Computed values

| crystal | symmetry | system | method | remark | result |
|---|---|---|---|---|---|
| clean (0001) surface of ruthenium | - | reaction Si(nPr)Cl3 → SiC3H7Cl* + Cl* + Cl* (in which further bonds part too; Si(nPr)Cl3 = trichloro(propyl)silane), 1.01 nm² cell | r2SCAN+rVV10 | - | Bader charge of the reacting Ru atom at the transition state -0.05 e; Bader charge of the reacting Si atom at the transition state 2.71 e; Bader charge of the reacting Cl atom at the transition state -0.73 e |
| CH3CH(O)CHN(CH2)CH2 adsorbed on Si-terminated NiSi2(111) | - | - | optB88-vdW//rev-vdW-DF2 | the same calculation in rev-vdW-DF2 missed its lab check | formation energy (against CH4(g), NH3(g), H2O(g) and H2(g)) 3.65 eV |
| CH<sub>2</sub>CCHCC adsorbate on the Al/Ni-terminated NiAl(110) facet | - | - | optB88-vdW//rev-vdW-DF2 | the same calculation in rev-vdW-DF2 missed its lab check | formation energy (against CH4(g) and H2(g)) 6.88 eV |
| free-standing ZrO<sub>2</sub> slab (parent phase: polar orthorhombic Pca21, orientation: (101), cation layers: 8) | - | polar axis c, at +1.5% biaxial strain, bare | HSE06 on r2SCAN+rVV10 geometries | not checked against measurements; it may have no barrier to the lower form; only metastable; the k-mesh can miss a band edge | electron affinity (from the bulk band edge, polarization's positive face) 1.05 eV; electron affinity (from the bulk band edge, polarization's negative face) 2.42 eV |
| pristine molybdenum (110) substrate | - | surface Mo atom (bonded to 10 Mo, and to S of the adsorbate; 0.1 Å above the adsorbate-free surface's top heavy atom) beside reacted MeSO3H (split into CH3OS (on Mo), O (on Mo) and OH (on Mo)), coverage 0.89 per nm² | PBEsol ΔSCF on r2SCAN+rVV10 geometries | its lab check passed, but had no case like this; other products may be lower | core-level Mo 3d5/2 binding energy (from the Fermi level, calibrated to one measured line) 227.67 eV; core-level Mo 3d5/2 binding-energy shift (relative to the substrate's own line) -0.23 eV |
| amorphous In2O3 | - | H atom (of a hydroxyl; nearest O at 0.967 and 2.22 Å; its O has In at 2.15 Å (which has 5 O), In at 2.22 Å (5 O), In at 2.44 Å (6 O)) at interstitial H (charge -1; as a hydroxyl; nearest metals In at 2.5 Å, In at 2.5 Å, In at 2.6 Å, In at 2.8 Å and In at 2.8 Å) | HSE06 on r2SCAN geometries | such values missed their lab check, which had only other elements; a learned potential made the glass; it may ionize in a larger cell; metals trap two of the electrons, and in HSE06 such forms are almost never as stable as charge +1; includes a lasting rearrangement of the glass | quadrupole coupling C_Q of ²H 0.294 MHz; field-gradient asymmetry η 0.02 |
| SiO<sub>2</sub> film on the Si(110) substrate | - | Si atom (bonded to 3 Si at 2.37 to 2.53 Å; 2.0 Å from the defect's centre; 3.0 Å into the Si from the interface) at a Si vacancy (charge 0; 4.8 Å into the Si from the interface) in a stack | HSE06 ΔSCF | atoms' shifts narrowly missed their lab check; one small model of the interface; the frozen core made Si's shifts 12% too large in test molecules | core-level Si 2p binding-energy shift (relative to the same atom without the defect) 0.26 eV |
| CoCp(CO)2 adsorbed on bare NiSi(010), in the setting Pnma, whose b is the shortest axis | - | coverage 0.89 per nm², intact | r2SCAN+rVV10 | partly dissociated, with a bond stretched by over 18%; the thin slab distorts; the surface is metastable, as it has a lower form; a bond of the surface opens | net Bader charge on the adsorbate -1.46 e; work function change on adsorption -0.27 eV |
| aqueous [In(C2H6O7P2)(OH)(H2O)3] | - | octahedral, singlet, ligand bound by 2 phosphoryl O, protonated at alcohol O and phosphoryl O ×2; ligand, in any protonation state: 1-hydroxyethane-1,1-diphosphonate | ωB97M-V/SMD//B3LYP-D4 with 12 explicit outer waters | - | total intrinsic atomic orbital charge on the outer waters 0.29 e |
| Al8Mo3 | C2/m | interstitial O, cell with β = 101° | LAK + defect scattering theory | not checked against measurements; only the initial slope, as a whole at.% may add far less; may not be converged with the cell's size | residual resistivity in the dilute limit (averaged over directions) 13500 μΩ cm per at.% |
| surface-bound SiBrI on silicon-terminated Mo<sub>5</sub>Si<sub>3</sub>(110) | - | - | optB88-vdW//rev-vdW-DF2 | the same calculation in rev-vdW-DF2 missed its lab check | formation energy (against HBr(g), SiH4(g), HI(g) and H2(g)) -2.92 eV |
| gas-phase reaction Zn(NHtBu)2 → Zn(NHtBu) + NHtBu | - | - | r2SCAN-D4//PBE0-D3(BJ) | not checked against measurements | bond dissociation enthalpy at 298 K 308.9 kJ/mol |